an extra Ga atom in amorphous Ta50Si20N30 (relaxed from the largest voids, mean over sites) was studied in PBEsol on r2SCAN geometries (remark: not checked against measurements; a learned potential made the glass), where its solution energy with respect to elemental bulk Ga equals 0.72 eV.
Os_N in zirconium nitride (Fm-3m, #225) (rich limits from the elemental reference phases or the onset of spontaneous vacancy formation, neglecting secondary compound phases) was studied in RPBE on r2SCAN geometries (remark: not checked against measurements), where its Os impurity formation energy in the Zr-rich limit, referenced to bulk Os equals 4.60 eV and its Os impurity formation energy in the N-rich limit, referenced to bulk Os equals 6.57 eV.